{"compound": "Fe2LaSi", "space_group": "R3m, rhombohedral", "method": "mBEEF", "DOS near EF (about ±0.2 eV) [states/eV per atom]": 0.836, "⟨vF⟩ [10⁵ m/s]": 2.355, "spin polarization around the Fermi energy [%]": 16.95, "highest spin magnetic moment among all atomic sites [Bohr magnetons]": 1.893}
{"compound": "Pt4Pd4Zn", "space_group": "I4/mmm", "system": "(110) surface, 11.6 Å film", "method": "DFT-LDA", "electron work function [eV]": 5.51}